Calculated properties

According to DFT-PBE, Pb3SSe2 (space group Immm, #71) ((001) biaxial strain, ε = +1.2%) has a first-shell S bond distance (max.) of 3.115 Å and a perpendicular strain ε_⊥ along the (001) normal of -0.857 %.
At the DFT-PBEsol level, FeSeS (space group Pmn21) (-1.2% biaxial strain in the (100) plane) shows a first-shell S bond distance (max.) of 2.397 Å and a perpendicular strain ε_⊥ along the (100) normal of 0.692 %.
According to DFT-PBEsol, the zirconium sulfide ZrS2 (space group P21/c, #14) ((010) biaxial strain, ε = -0.8%) has a first-shell S bond distance (max.) of 2.647 Å and a perpendicular strain ε_⊥ along the (010) normal of 0.621 %.
According to PBE+D3(BJ), MoSSe (space group Cm, #8) ((100) biaxial strain, ε = +1%) has a first-shell S bond distance (max.) of 2.419 Å and a perpendicular strain ε_⊥ along the (100) normal of -0.376 %.
According to DFT (LDA), Pt3S2Se4 (space group Cm, #8) (uniaxial strain ∥ [001]: +2%) has a first-shell S bond distance (max.) of 2.409 Å and an average transverse strain of -0.495 %.
At the DFT-PBE level, PbZrS3 (space group Pnma) shows a first-shell S bond distance (max.) of 2.906 Å.
According to DFT-PBE, Bi2Na2S3Se (space group Imm2, #44) (uniaxial strain ∥ [001]: -1.6%) has a first-shell S bond distance (max.) of 3.066 Å and an average transverse strain of 0.164 %.
At the rVV10 level, Sn4Ge4Te9S3 (space group P1, #1) shows a first-shell S bond distance (max.) of 2.299 Å.
At the DFT-r2SCAN level, Ge2Sb2S5 (space group Cm) (-2% biaxial strain in the (001) plane) shows a first-shell S bond distance (max.) of 3.260 Å and a perpendicular strain ε_⊥ along the (001) normal of 1.050 %.
At the DFT-PBE level, In4Ga4Se6TeS (space group Amm2) shows a first-shell S bond distance (max.) of 2.333 Å.
At the DFT-PBEsol level, the aluminum sulfide Al2S3 (space group Cc, #9) ((001) biaxial strain, ε = -4.5%) shows a first-shell S bond distance (max.) of 2.315 Å and a perpendicular strain ε_⊥ along the (001) normal of 1.748 %.
At the PBE+D3(BJ) level, Sn3HfS7Se (space group Pm, #6) (uniaxial strain ∥ [100]: -1%) shows a first-shell S bond distance (max.) of 2.674 Å and an average transverse strain of 0.252 %.